First-principles data

| formula | method | remark | E_segr vs the solute in its ground-state site in bulk Ru (<0 = bound) [eV] |
|---|---|---|---|
| Cu diffusion along the Σ13 (31-40)[0001] symmetric tilt grain boundary in hcp Ru | RPBE | the same calculation in r2SCAN missed its lab check | -0.64 |